DFT results

Task: estimate the GGA-PBEsol result for monoclinic ordered Bi₂PSe₁.₅S₀.₅ (Cm).
Answer: Debye temperature (elastic) 195.7 K

Task: estimate the r²SCAN result for orthorhombic Cd₄S₃Se₂Sn (Imm2).
Answer: Debye temperature (elastic) 271.0 K